HSE06 gives an Al atom (bonded to 3 O at 1.82 to 1.90 Å and 2 Al at 2.66 to 2.83 Å; 1.2 Å from the defect's centre; 3.7 Å into the amorphous Al2O3 from the interface) at an O vacancy (charge 0; 2.8 Å into the amorphous Al2O3 from the interface) in a stack of Al$_2$O$_3$ on In$_{0.5}$Ga$_{0.5}$As(001) with As termination (remark: one small model of the interface; the alloy is an ordered stand-in) a ground-state intrinsic atomic orbital (IAO) charge on the aluminum atom of 0.86 e.